First-principles data

formula, symmetry, functional, result
AgAu4In, "C2/m, no. 12", DFT (r2SCAN), density 15.48 g/cc; ΔE vs. competing phases 16 meV/atom; atomization energy per atom 3.28 eV per atom; N(E_F) 0.29 per eV per atom
BaNi4O8, "R-3m, no. 166", r2SCAN+U, minimum optical phonon frequency at q = 0 65 1/cm